Computed values

| crystal | symmetry | system | functional | surface energy per unit area [J m⁻²] |
|---|---|---|---|---|
| Rb2MnI6 | Fm-3m | (111) surface, 19.2 Å film | r2SCAN+rVV10 | 0.16 |